First-principles data

At the DFT (r2SCAN) level, Ta₂TmB₆ (space group P6/mmm) shows a K0 of 268 GPa.
At the Boltzmann equation in r²SCAN level, orthorhombic MgGeN2 (space group Pna21) shows a fractional contribution of intermode tunnelling to κph at T = 300 K from the phonon Boltzmann equation in r2SCAN of 0.00 %, a lattice thermal conductivity anisotropy ratio κ_max/κ_min at 300 K (BTE, r2SCAN) of 1.08, a smallest principal value of the lattice thermal conductivity tensor at 300 K from the Boltzmann transport equation with r²SCAN of 62.58 W/mK, an average frequency-normalised phonon linewidth at 300 K (Boltzmann transport, r2SCAN) of 0.40 % and a BTE-calculated mean phonon thermal conductivity κph at 300 K using the r²SCAN functional of 65.40 W/mK.
At the DFT (r2SCAN) level, TlBS₂ (space group R-3m) shows a ΔHf of -0.6 eV atom⁻¹.
According to DFT (r2SCAN), Ag2SnSeS2 (space group Cmc21) (gap: HSE06, wavelength: 589, thickness: 500) has a calculated Kane parameter Ep for the transition across the lowest direct bandgap of 3.46 eV.
According to strained cells' levels (r²SCAN, without spin-orbit coupling), SnBeCu₂Te₄ (space group I-4) has a valence-band deformation potential of 2.2 eV.
According to hybrid DFT (HSE06), Ti₂ZrCaO₇ (space group P-1) has a calculated bandgap energy of 4.7 eV.
According to DFT (r2SCAN), defect chalcopyrite zinc aluminum telluride has a cell volume per atom of 31 Å³/atom.
According to HSE06, on the structure from r²SCANh, Ti₃PbO₇ (space group P2₁/m) has a high-frequency dielectric constant (HSE06) of 5.37.
At the r²SCAN, at 300 K with vibrations level, BaSr2MgSi2O8 (space group P-3m1) shows an equilibrium volume at 300 K (r2SCAN + phonons) of 13.32 Å³/atom.
At the DFT (r2SCAN) level, the (101) surface of Ca2PbO4 (space group Pbam) shows a specific surface energy of 1.1 J m-2.
At the DFT (r2SCAN) level, Ti₂Ce₅O₁₂ (space group C2/m) (remark: the magnetic order is undecided) shows a net spin moment of 0.2 μB per atom.
According to DFT (r2SCAN), Bi₂Tl₃Rb₃ (space group Cmcm) has an elastic shear modulus of 5 GPa and a Young's modulus (Y) of 14 GPa.